| Compound | Case | Theory | Remark | Formation energy at the electrode's Fermi level (against fcc Al and N2 molecules) [eV] |
|---|---|---|---|---|
| Al at N's lattice site in an m-HfO$_{2}$(010) stack between TiN(001) electrodes | interface 1, 2.4 Å from the electrode's outer plane, site bound to 5 Ti, 9.4×10¹³ /cm² | LAK | one site in one model; the defect moves or rebonds away from this site; not checked against measurements | 3.23 |